formula & system & method & remark & result \\
\hline
unsaturated bond on a Si atom bonded to three other Si atoms, close to the interface of SiO$_{2}$ on Si(001) & 0.7 Å into the Si from interface 2, total charge +1, reaction: Si-H + H on an anion → bare Si + H2 & HISS & one path at one site in one model; an end point may not be fully relaxed; the reactants have a lower arrangement; the same calculation in HSE06 missed its lab check & forward barrier 0.49 eV; reaction energy (final less initial state) 0.16 eV \\
surface decomposition of HCN* to CH* + N* on the Si termination of Mo$_{5}$Si$_{3}$(110) & - & harmonic transition-state theory on rev-vdW-DF2 & this method missed its lab check on barriers & log10 of the forward rate constant in s⁻¹ (200 °C) 4.6; log10 of the forward rate constant in s⁻¹ (300 °C) 6.0; log10 of the forward rate constant in s⁻¹ (400 °C) 7.1; log10 of the backward rate constant in s⁻¹ (300 °C, per site at unit coverages) -0.5; log10 of the reaction probability per collision from the gas (300 °C) 0.0 \\
an adlayer of NH on Al/Ir-terminated IrAl(110) & 1.02 nm² cell & rev-vdW-DF2 & - & work function (1.0 per nm²) 4.89 eV; mean Bader charge per adsorbate (1.0 per nm²) -1.26 e; work function (3.9 per nm²) 4.27 eV; mean Bader charge per adsorbate (3.9 per nm²) -1.30 e; work function (5.9 per nm²) 3.79 eV; mean Bader charge per adsorbate (5.9 per nm²) -1.28 e \\
gaseous Te(SiH3)⁺ & triplet, cation of: (silyl)tellurium & PBE0-D3(BJ)//ωB97X-D3(BJ) & the singlet is spin-contaminated, so the true gap is probably about twice this & electronic energy of the singlet relative to the triplet 0.35 eV \\
neutral Ag atom interacting with a neutral Ir atom in vacuum & lowest-lying state found, unrestricted orbitals & scalar-relativistic r2SCAN & - & expectation value of S² (0.4 Å apart) 6.01; expectation value of S² (0.45 Å apart) 2.73; expectation value of S² (0.5 Å apart) 0.70; expectation value of S² (0.6 Å apart) 0.86; expectation value of S² (0.7 Å apart) 0.37; expectation value of S² (0.8 Å apart) 2.01 \\
the reaction HN(CH3)2* → N(CH3)2* + H* on Si/Ti-terminated C54-TiSi2(131) (axes a < b < c) & - & rev-vdW-DF2 & not checked against measurements & reaction energy (each species adsorbed separately) 0.23 eV \\
gas-phase reaction B(vinyl)Cl2 → BCl2 + vinyl & - & a collision-limit estimate on ωB97M(2)//PBE0-D3(BJ) & not checked against measurements & log10 of an upper bound on the high-pressure rate constant in s⁻¹ (200 °C) -35.2; log10 of an upper bound on the high-pressure rate constant in s⁻¹ (300 °C) -25.7; log10 of an upper bound on the high-pressure rate constant in s⁻¹ (400 °C) -19.1 \\
wurtzite GaN with Lu on 33.3% of the cation sites & (0001) film at -2% biaxial strain, one quasi-random Ga32Lu16N48 cell & DFT (LDA) & not checked against measurements & longitudinal sound speed along c at open circuit 5.89 km/s \\
the reaction CH3C(N)NC(CH)O* → CH3C(N)N* + CHCO* on Cu(111) & - & RPBE//rev-vdW-DF2 & not checked against measurements & reaction energy (each species adsorbed separately) 0.62 eV \\
SiH$_{2}$(OH)-SiF$_{3}$ + HO$_{2}$⁻ reaction in water (Si–Si bond oxidation, silicon cluster model) & reactants plus 3 explicit H2O, etchant conc. 1 M, multistep oxidative route & ωB97M-V/C-PCM//B3LYP-D4 & this method missed its lab check & Gibbs energy barrier at 25 °C (largest rise from the reactants or any minimum reached first) 37.8 kJ/mol; log10 of the Eyring rate per bond in s⁻¹ (25 °C, 1 mol/L of etchant) 6.2 \\
bond scission in Mo(NH$_{2}$)F$_{3}$* to give MoF$_{3}$* and NH$_{2}$* on a β-Mo$_{2}$N(001) slab terminated by Mo and N atoms & - & harmonic transition-state theory on r2SCAN+rVV10//rev-vdW-DF2 & the same calculation in rev-vdW-DF2 missed its lab check on barriers; may include the slab's own magnetism & log10 of the forward rate constant in s⁻¹ (200 °C) -2.6; log10 of the forward rate constant in s⁻¹ (300 °C) 0.2; log10 of the forward rate constant in s⁻¹ (400 °C) 2.2 \\
neutral Ar atom interacting with a neutral Os atom in vacuum & lowest potential curve found, separated-atom asymptote set to zero & scalar-relativistic LDA & not checked against measurements; lacks spin-orbit coupling, which matters here & interaction energy (1 Å apart) 136.3 eV; interaction energy (1.1 Å apart) 85.59 eV; interaction energy (1.2 Å apart) 54.51 eV; interaction energy (1.3 Å apart) 34.93 eV; interaction energy (1.4 Å apart) 22.38 eV; interaction energy (1.5 Å apart) 14.31 eV \\